Calculated properties

Q: What does SG4 give for Se substituting for P (site 3 of 4) in Ga2Al5P4As3 in R3m (1 in 16)?
A: The substitution energy E_sub is 0.4 eV.